Within DFT (r2SCAN), WGa (P4/nmm) is found to have a mass per unit volume of 13.71 g/cc, an energy above the lowest-energy combination of other phases of 150 meV/atom, an energy of cohesion of 5.31 eV atom⁻¹ and a DOS at E_F of 0.41 per eV per atom.